Computed values

1. amorphous InGaZnO4 (cooled at 3 K/ps), O atom (neighbours Zn at 1.96 Å (which has 4 O), Zn at 2.02 Å (4 O), Zn at 2.09 Å (4 O), In at 2.20 Å (6 O)), defect-free, quenched sample 7, 1 eV broadening, energy scale calibrated to ZnO's measured peak: LAK with a full core hole on r2SCAN geometries (remark: not checked against measurements; a learned potential made the glass) peak cross-section of the O K-edge absorption (1st of 2 peaks) 1.43 Mb, peak cross-section of the O K-edge absorption (2nd of 2 peaks) 0.77 Mb